Compound; Space group; Case; Functional; Result
Pd2BaP2; #123; -; DFT-PBEsol; volume per atom 20.1 Å3/atom
ordered Si0.0625Ge0.9375; #156; -1% biaxial strain in the (0001) plane; GFN1-xTB (tight binding); "strain energy Es 2.234 meV atom⁻¹; half-trace of the in-plane stress tensor (compression negative) -1.482 GPa"